[r2SCAN meta-GGA] monoclinic C3Cr2La2 in No. 12, Cu at the Cr position, sublattice concentration 1/8: substitution energy = 1.0 eV
[r2SCAN meta-GGA] fluorite-type F2Ra: formation energy = -4.1 eV per atom
[r2SCAN meta-GGA] cubic Au3Ni16PdV4 in No. 215: formation energy = -0.1 eV per atom
[PET-OMat-S (machine-learned potential)] (100)-oriented tetragonal Cu2NiRh surface in No. 119, 7.3 Å slab: surface energy = 1.9 J/m²